Crystal  Symmetry  Functional  Remark  Result
Ba2PdPtO6  P-3m1, #164  HSE06 hybrid DFT  -  calculated smallest direct gap 3.07 eV; calculated Eg^SOC 2.76 eV; calculated lowest direct bandgap including spin-orbit interaction 3.00 eV
SrAu2GeS4  I222  GW (G₀W₀@r²SCAN)  -  calculated smallest direct gap 2.28 eV; VBM quasiparticle weight Z 0.78; quasiparticle weight at the conduction band minimum 0.81; calculated Eg^SOC 1.84 eV; calculated lowest direct bandgap including spin-orbit interaction 2.23 eV
RbPuV2O8  C2/m, #12  r2SCAN meta-GGA  -  calculated smallest direct gap 1.24 eV
AcPuPO2  Cmcm  HSE06 hybrid DFT  -  calculated smallest direct gap 0.85 eV
Eu3AuO6  P-1  HSE06 hybrid DFT  -  calculated smallest direct gap 3.08 eV
tungsten(IV) oxide  Fm-3m, #225  HSE06 hybrid DFT  -  calculated smallest direct gap 3.82 eV
RbK2As  Fm-3m, #225  HSE06 hybrid DFT  -  calculated smallest direct gap 1.48 eV; calculated Eg^SOC 1.41 eV
La2MnCdAs2O2  P-4m2, #115  HSE06 hybrid DFT  -  calculated smallest direct gap 1.84 eV
C26H20N6O12  P-1  HSE06 hybrid DFT  -  calculated smallest direct gap 3.18 eV; calculated Eg^SOC 3.18 eV
ScInBr4  C2/m, #12  HSE06 hybrid DFT  -  calculated smallest direct gap 2.36 eV; calculated Eg^SOC 2.30 eV
Bi3ScO6  R-3, #148  HSE06 hybrid DFT  -  calculated smallest direct gap 3.62 eV; calculated Eg^SOC 3.22 eV; calculated lowest direct bandgap including spin-orbit interaction 3.33 eV
RbTlSe5  Cm  HSE06 hybrid DFT  -  calculated smallest direct gap 1.44 eV; calculated Eg^SOC 1.15 eV; calculated lowest direct bandgap including spin-orbit interaction 1.38 eV
KMnH2BP2O9  P21/c, #14  HSE06 hybrid DFT  -  calculated smallest direct gap 5.68 eV
Na3LiHf2O6  C2/m, #12  HSE06 hybrid DFT  -  calculated smallest direct gap 6.60 eV; calculated Eg^SOC 6.47 eV; calculated lowest direct bandgap including spin-orbit interaction 6.58 eV
Li2MgPuO4  I-4m2, #119  HSE06 hybrid DFT  -  calculated smallest direct gap 3.73 eV
CsNaAl2Br8  R-3, #148  HSE06 hybrid DFT  -  calculated smallest direct gap 5.66 eV; calculated Eg^SOC 5.52 eV; calculated lowest direct bandgap including spin-orbit interaction 5.52 eV
PaGeO4Br  C2/m, #12  r2SCAN meta-GGA  -  calculated smallest direct gap 2.04 eV; calculated Eg^SOC 1.85 eV
CsCeBr4  Cmcm  HSE06 hybrid DFT  -  calculated smallest direct gap 4.70 eV
Ra3In2O5Br2  I4/mmm, #139  HSE06 hybrid DFT  -  calculated smallest direct gap 3.01 eV; calculated Eg^SOC 2.38 eV; calculated lowest direct bandgap including spin-orbit interaction 2.82 eV
SmYNBr3  C2/m, #12  HSE06 hybrid DFT  4f levels left out  calculated smallest direct gap 3.33 eV
Li2(BF4)F  I41/amd, #141  HSE06 hybrid DFT  -  calculated smallest direct gap 10.18 eV; calculated Eg^SOC 10.09 eV
C10H6Cu2N4  C2/c, #15  HSE06 hybrid DFT  -  calculated smallest direct gap 2.85 eV; calculated Eg^SOC 2.74 eV
Pa2N3H  C2/m, #12  HSE06 hybrid DFT  -  calculated smallest direct gap 2.68 eV; calculated Eg^SOC 2.38 eV; calculated lowest direct bandgap including spin-orbit interaction 2.63 eV
Ca2MnTaO6  P-1, #2  HSE06 hybrid DFT  -  calculated smallest direct gap 3.00 eV; calculated Eg^SOC 2.92 eV